Simulation summary

At the harmonic transition-state theory on r2SCAN+rVV10//rev-vdW-DF2 level, the reaction CH2CHCH(CH2)O* + O* → CH2CCH(CH2)O* + OH* on the Ir(100) surface (remark: the same calculation in rev-vdW-DF2 missed its lab check on barriers) shows a log10 of the forward rate constant in s⁻¹ (200 °C, per site at unit coverages) of 1.6, a log10 of the forward rate constant in s⁻¹ (300 °C, per site at unit coverages) of 3.6, a log10 of the forward rate constant in s⁻¹ (400 °C, per site at unit coverages) of 5.0 and a log10 of the backward rate constant in s⁻¹ (300 °C, per site at unit coverages) of 1.9.